Sb substituting for Sn (site 1 of 2) in SnGe (P-4m2) (1 in 16) was studied in hybrid DFT (HSE06), where its density of states within about 0.4 eV of the Fermi energy equals 0.134 states/eV per atom.

Within r²SCAN+D3(BJ), a two-dimensional crystal of LiYI4 (P2/m, No. 10) (1 layer thick) is found to have an ionization energy of 6.6 eV.

The neutral F interstitial in Ge3Si3N8 (P-6, No. 174) (supercell of 28 atoms) was studied in optB88-vdW (remark: doubtful), where its M_tot per cell equals 0.012 μB and its maximum local spin moment equals 0.002 μB.

Y5ScAl4 (P4/mmm, No. 123) was studied in DFT-PBEsol, where its density of states within about 0.4 eV of the Fermi energy equals 0.731 states/eV per atom.